Computed values

Calculations on Y5Sb2 [C2/c] with r²SCAN+rVV10 yield a magnetic moment per atom of 0.36 Bohr magnetons per atom.
Calculations on ZnPdGaO4 [C2/m] with DFT-r2SCAN yield a magnetic moment per atom of 0.00 Bohr magnetons per atom.
Calculations on Na4LiCe3O8 [R-3m] with r²SCAN+U yield a magnetic moment per atom of 0.06 Bohr magnetons per atom.
With r²SCAN+U, we obtain for Ac2CdMnO6 [C2/m] a magnetic moment per atom of 0.00 Bohr magnetons per atom.